crystal & case & functional & remark & d(Ga–Ga), shortest across the vacancy in the +2 charge state [angstrom] & largest Hirshfeld atomic magnetic moment, on Ga, in charge state +2 [μB] \\
\hline
V_N near the Al$_{2}$O$_{3}$/Al$_{0.25}$Ga$_{0.75}$N(0001) interface & 6.1 Å into the Al0.25Ga0.75N from interface 2, the N face, (000-1), of Al0.25Ga0.75N against Al2O3, at a site bonded to 1 Al + 3 Ga & HSE06 & one site in one model & 3.52 & 0.16 \\
near-interface V_N, SiO$_{2}$ on the polar faces of GaN & 5.9 Å into the GaN from interface 2, the N face, (000-1), of GaN against SiO2, at a site bonded to 4 Ga & HSE06 & one site in one model & 3.45 & 0.17 \\